Calculated properties

| compound | space group | theory | reflectance (450 nm) [%] | reflectance (550 nm) [%] | reflectance (633 nm) [%] | reflectance (650 nm) [%] |
|---|---|---|---|---|---|---|
| MnPtSi | P-6m2 | r2SCAN | 48 | 49 | 48 | 47 |
| Ta2V4W5 | P-1 | r2SCAN | 54 | 55 | 57 | 58 |
| AuCu2Pt5 | Pbam | r2SCAN | 68 | 71 | 71 | 72 |
| B2Ca3Ni6Pt | R-3m | r2SCAN | 50 | 54 | 58 | 60 |
| K2Te2Tl | Ibam | r2SCAN+rVV10 | 25 | 20 | 27 | 26 |
| NiYZn3 | P2_1/m | r2SCAN | 57 | 61 | 67 | 68 |
| Ca4InZn2 | R-3m | r2SCAN | 51 | 59 | 64 | 68 |
| Sr2RhPdAl6 | R-3m | r2SCAN | 52 | 55 | 51 | 51 |
| GaRuY2 | P4/mmm | r2SCAN | 48 | 47 | 48 | 48 |
| Ag2Ga2Sr | I4/mmm | r2SCAN | 67 | 62 | 68 | 69 |
| GaNi9Ti2 | P4/mmm | r2SCAN | 64 | 65 | 68 | 68 |
| Ca2Zn | I4/mmm | r2SCAN | 51 | 75 | 78 | 79 |
| AsBaPd2Sn | I4/mmm | r2SCAN | 39 | 48 | 52 | 52 |
| InSn3Sr2 | Cm | r2SCAN | 59 | 57 | 54 | 54 |
| Ga2Pd5Sc | I4/mmm | r2SCAN | 59 | 52 | 49 | 49 |
| ordered Sr0.25Ca0.75Si | Pmm2 | r2SCAN | 40 | 40 | 35 | 34 |
| As3AuCa2Cu4 | P-4m2 | r2SCAN | 39 | 44 | 51 | 52 |
| PdPtSr6 | Amm2 | r2SCAN+rVV10 | 41 | 56 | 63 | 63 |
| AgAl4La2Pt3 | P-4m2 | r2SCAN | 53 | 56 | 62 | 63 |
| As4P2Pd6Sr3 | Immm | r2SCAN | 43 | 45 | 50 | 49 |
| ScSnZr2 | P4/mmm | r2SCAN | 49 | 48 | 55 | 57 |
| BiLa4PSb2 | P2/m | r2SCAN+rVV10 | 39 | 34 | 33 | 34 |
| SrIr4B4 | P42/n | r2SCAN | 44 | 46 | 46 | 46 |
| Co2Hf3 | Immm | r2SCAN | 56 | 58 | 59 | 58 |
| MnRhTi2 | Fm-3m | r2SCAN | 66 | 63 | 60 | 59 |
| BMgNiRh2 | P4/mmm | r2SCAN | 61 | 59 | 60 | 60 |
| NSSc2 | P6_3/mmc | r2SCAN | 27 | 33 | 30 | 30 |
| Au5Ca2InPd2 | P4/mbm | r2SCAN | 51 | 59 | 69 | 70 |
| BaIn3Mg2 | P6_3/mmc | r2SCAN | 66 | 69 | 71 | 71 |
| Pd5Y3 | P-62m | r2SCAN | 49 | 49 | 50 | 50 |
| Ge3Rh2 | C2/m | r2SCAN | 48 | 51 | 50 | 50 |
| CoRhSc2 | Fm-3m | r2SCAN | 44 | 49 | 56 | 56 |